Simulation summary

| Crystal | Symmetry | System | Functional | Result |
|---|---|---|---|---|
| PdPtCd2 | P4/mmm | spin-orbit: if heavy | the Boltzmann equation for a metal (on r2SCAN's electron-phonon coupling, with PBEsol's spin-orbit correction) | phonon contribution to the electrical resistivity at 300 K at the r2SCAN level, with any spin-orbit coupling (SOC) correction included 3.88 uOhm cm; r2SCAN electron-phonon resistivity at 300 K in the lowest-resistivity direction, including any SOC correction 2.81 uOhm cm; ρ_max/ρ_min over directions (r2SCAN, SOC-corrected where applicable) 1.70; conduction-electron mean free path at 300 K calculated with r2SCAN plus any correction for spin-orbit interaction 33.1 nm; electron transport relaxation time τtr at 300 K (Drude model, r2SCAN, incl. any SOC correction) 27.1 fs; r2SCAN square-wire resistivity ρ (w = 8 nm, T = 300 K, any SOC correction included) 15.3 uOhm cm |
| NiBe2 | Fd-3m, no. 227 | - | DFT-r2SCAN | net magnetic moment μ 0.0 μB/atom |
| V2Mn3Fe4AlSi2 | P-3m1, no. 164 | - | DFT-r2SCAN | bulk modulus B 249 GPa |
| HgZnSe2 | I-42d | - | DFT-r2SCAN | formation enthalpy -0.5 eV atom⁻¹ |
| TeSe5 | P1, no. 1 | - | r2SCAN+rVV10 | formation enthalpy 0.0 eV atom⁻¹ |
| In4TeSe2 | Pnnm | - | DFT-HSE06 | calculated VBM–CBM gap 0.6 eV |
| TiV7 | Im-3m | - | DFT-r2SCAN | ρ_calc 5.94 g/cc; cohesive energy 4.63 eV atom⁻¹; total density of states (TDOS) at EF 1.381 per eV per atom |
| Cu2MnSnO4 | P2/m | (11-1) surface | DFT-r2SCAN | surface energy per unit area 0.7 J/m² |